GGA-PBE gives the (001) surface of TiTa2Si6 [C222] (19.7 Å film) an electronic DOS in a window of about ±0.2 eV centered on the Fermi energy of 0.489 states/eV per atom. AM05 predicts that the (110) surface of NaBi [P4/mmm] (14.4 Å film) (remark: doubtful) has an electronic DOS in a window of about ±0.2 eV centered on the Fermi energy of 0.463 states/eV per atom. DFT-LDA gives the (11-20) hcp titanium surface (8.8 Å film) (remark: doubtful) an electronic DOS in a window of about ±0.2 eV centered on the Fermi energy of 1.162 states/eV per atom. r²SCAN predicts that the (11-20) AlCTaTi surface [P-3m1, No. 164] (7.7 Å film) has an electronic DOS in a window of about ±0.2 eV centered on the Fermi energy of 0.539 states/eV per atom. GGA-PBE gives the (110) surface of β-brass (CuZn) [Pm-3m] (12.4 Å film) an electronic DOS in a window of about ±0.2 eV centered on the Fermi energy of 0.281 states/eV per atom. GGA-PBEsol gives the (010) PdSi2Ti surface [P21/m, No. 11] (7.0 Å film) an electronic DOS in a window of about ±0.2 eV centered on the Fermi energy of 0.597 states/eV per atom. GGA-PBE gives the (100) CaGa surface [Cmcm, No. 63] (7.9 Å film) an electronic DOS in a window of about ±0.2 eV centered on the Fermi energy of 0.586 states/eV per atom. RPBE predicts that a (110) film of LiRuGa2 (about 11 Å thick, with In for the outermost Ga) has an electronic DOS in a window of about ±0.2 eV centered on the Fermi energy of 0.538 states/eV per atom. GGA-PBEsol gives the (110) surface of fluorite-type Al2Cu [Fm-3m] (10.1 Å film) (remark: doubtful) an electronic DOS in a window of about ±0.2 eV centered on the Fermi energy of 0.323 states/eV per atom. GGA-PBE gives the (001) rocksalt yttrium monobismuthide surface (12.7 Å film) an electronic DOS in a window of about ±0.2 eV centered on the Fermi energy of 0.133 states/eV per atom. GGA-PBE gives the (110) Ge2MoSi2W surface [C2/m, No. 12] (6.1 Å film) an electronic DOS in a window of about ±0.2 eV centered on the Fermi energy of 0.676 states/eV per atom. r2SCAN+rVV10 gives an ultrathin sheet of Se4SnTa [C2/m, No. 12] (1 layer) an electronic DOS in a window of about ±0.2 eV centered on the Fermi energy of 0.251 states/eV per atom. GGA-PBE predicts that the (001) α-manganese monosulfide surface (10.2 Å film) (remark: not the ground state) has an electronic DOS in a window of about ±0.2 eV centered on the Fermi energy of 0.391 states/eV per atom, a DOS spin polarization near E_F of 11.55 % and a highest spin magnetic moment among all atomic sites of 4.152 Bohr magnetons. RPBE gives the (100) Al4Sr surface [I4/mmm, No. 139] (4.5 Å film) (remark: doubtful) an electronic DOS in a window of about ±0.2 eV centered on the Fermi energy of 0.601 states/eV per atom. PBE+SOC predicts that the (001) platinum surface (9.9 Å film) has an electronic DOS in a window of about ±0.2 eV centered on the Fermi energy of 1.684 states/eV per atom. revPBE predicts that the (0001) hcp nickel surface (18.4 Å film) has an electronic DOS in a window of about ±0.2 eV centered on the Fermi energy of 2.052 states/eV per atom, a DOS spin polarization near E_F of -83.67 % and a highest spin magnetic moment among all atomic sites of 0.726 Bohr magnetons.